First-principles data

r²SCAN+SOC run on Ti2Ta5Nb [#139], Ta_Ti^{0}, 32-atom cell, from the pure elements finished: ΔEf = -0.19 eV
r2SCAN meta-GGA run on Ti2TaNbC4 [R-3m], neutral Ta vacancy, 32-atom cell, from the pure elements finished: ΔEf = 6.46 eV
HSE06 hybrid DFT run on CaAsP2 [#2], V_As^{0}, 32-atom cell, from the pure elements (remark: doubtful: it includes the strain energy of another functional's geometry) finished: ΔEf = 1.39 eV
SevenNet-l3i5 (machine-learned potential) run on SrCa2Pd2 [#127], V_Pd^{0}, 30-atom cell, from the pure elements finished: ΔEf = 1.27 eV
BEEF-vdW run on In2S2Se, V_Se^{0} in a sheet, 35-atom cell, from the pure elements (remark: doubtful: it includes the strain energy of another functional's geometry) finished: ΔEf = 1.24 eV
r2SCAN meta-GGA run on La14YAl [P4/mmm], neutral La vacancy (site 1 of 5), 32-atom cell, from the pure elements finished: ΔEf = 1.24 eV
DFT (PBEsol) run on SrAg3Se3 [#148], Sr_i^{0}, 28-atom cell, from the pure elements finished: ΔEf = -5.04 eV
r2SCAN meta-GGA run on CaRh6Ge3Sb [#187], V_Rh^{0} (11-fold site), 33-atom cell, from the pure elements finished: ΔEf = 1.59 eV
mBEEF run on Pt2AgGa2 [#127], Pt_Ag^{0}, 30-atom cell, from the pure elements (remark: doubtful: it includes the strain energy of another functional's geometry) finished: ΔEf = 0.16 eV
DFT-LDA run on TaMo2 [#123], V_Mo^{0} (next to 8 Mo), 24-atom cell, Ta-rich (remark: doubtful: it includes the strain energy of another functional's geometry) finished: ΔEf = 4.45 eV
MACE-MPA-0 (machine-learned potential) run on Zr5Ti3N8 [P2/m], neutral Ti vacancy (site 1 of 3), 32-atom cell, from the pure elements finished: ΔEf = 3.20 eV
DFT (PBEsol) run on Nb6Mo5Al [C2/m], neutral Mo vacancy (site 3 of 3), 24-atom cell, from the pure elements finished: ΔEf = 2.77 eV
OFR2 run on Sc3InAl3N7 [#8], O_i^{0}, 42-atom cell, from the pure elements (remark: doubtful: it includes the strain energy of another functional's geometry) finished: ΔEf = 0.01 eV
r2SCAN meta-GGA run on MgScPtCu [F-43m], neutral Cu vacancy, 32-atom cell, from the pure elements finished: ΔEf = 0.23 eV
r²SCAN+SOC run on BaPtIn5 [#123], V_Pt^{0}, 28-atom cell, from the pure elements finished: ΔEf = 2.51 eV
r²SCAN+SOC run on In4GaAl3Sb8 [#160], V_Sb^{0} (next to 1 Ga and 3 In), 32-atom cell, from the pure elements (remark: doubtful: it includes the strain energy of another functional's geometry) finished: ΔEf = 2.55 eV
mBEEF run on Hf3ZrC4 [#221], V_Zr^{0}, 32-atom cell, from the pure elements (remark: doubtful: it includes the strain energy of another functional's geometry) finished: ΔEf = 9.24 eV
MACE-MPA-0 (machine-learned potential) run on Hf2ZrRh [#123], Hf_Rh^{0}, 32-atom cell, from the pure elements finished: ΔEf = 2.61 eV
r2SCAN meta-GGA run on SnGe7 [#115], V_Ge^{0} (site 4 of 4), 32-atom cell, Sn-rich finished: ΔEf = 2.83 eV
DFT (PBEsol) run on Pb3SnSSe3 [Amm2], neutral S-on-Sn antisite, 32-atom cell, from the pure elements finished: ΔEf = 2.24 eV
GAM run on In5Ga2AsSb6 [#8], V_Ga^{0} (next to 1 As and 3 Sb), 42-atom cell, from the pure elements (remark: doubtful: it includes the strain energy of another functional's geometry) finished: ΔEf = 2.10 eV
HSE06 hybrid DFT run on BaPtZn4 [Pmma], neutral Ba vacancy, 24-atom cell, from the pure elements (remark: doubtful: it includes the strain energy of another functional's geometry) finished: ΔEf = 2.68 eV
r²SCAN+SOC run on SrAl [#63], V_Sr^{0}, 32-atom cell, Al-rich (remark: doubtful: it includes the strain energy of another functional's geometry) finished: ΔEf = 0.58 eV
HSE06 hybrid DFT run on ZrNi5Zn7 [C2], neutral Zn-on-Ni antisite (11-fold site), 26-atom cell, from the pure elements (remark: doubtful: it includes the strain energy of another functional's geometry) finished: ΔEf = 0.29 eV
r²SCAN+SOC run on RhPt2Bi4 [#12], Bi_Rh^{0}, 28-atom cell, from the pure elements (remark: doubtful: it includes the strain energy of another functional's geometry) finished: ΔEf = 2.28 eV
r²SCAN+D4 run on InGaAl2Sb4 [#38], Ga_Al^{0} (site 2 of 2), 32-atom cell, from the pure elements finished: ΔEf = 0.09 eV
DFT (PBEsol) run on MgZn3Si2O8 [#5], V_Zn^{0} (site 1 of 2), 28-atom cell, from the pure elements finished: ΔEf = 6.41 eV
r²SCAN+D3(BJ) run on In3Al4AsSb6 [R3m], neutral In vacancy (next to 1 As and 3 Sb), 42-atom cell, from the pure elements (remark: doubtful: it includes the strain energy of another functional's geometry) finished: ΔEf = 2.51 eV
DFT (PBEsol) run on Hf3PdNiSi3 [#38], Si_Pd^{0}, 48-atom cell, from the pure elements finished: ΔEf = 1.15 eV
MACE-MPA-0 (machine-learned potential) run on LaYPd2 [#123], V_La^{0}, 32-atom cell, from the pure elements finished: ΔEf = 1.26 eV
HSE06 hybrid DFT run on Mo3ReS5Se3 [#8], V_S^{0} (site 5 of 5), 24-atom cell, from the pure elements (remark: doubtful: it includes the strain energy of another functional's geometry) finished: ΔEf = 3.14 eV
r²SCAN+D3(BJ) run on Sr8PtBi5 [#82], V_Bi^{0} (site 2 of 2), 28-atom cell, from the pure elements (remark: doubtful: it includes the strain energy of another functional's geometry) finished: ΔEf = 1.62 eV